DFT results

Formula	Case	Method	Remark	Change in work function on coating [eV]
clean Au(111) single-crystal surface	ordered monolayer of the carboxylic acid C7H6O2 (R-COOH → RCOO* + ½ H2, R = phenyl), grafting density 3.92 molecules/nm², 2 per simulation cell	BEEF-vdW on rev-vdW-DF2 geometries	this kind of calculation missed its lab check; such changes were mostly too negative; without the herringbone reconstruction	-0.79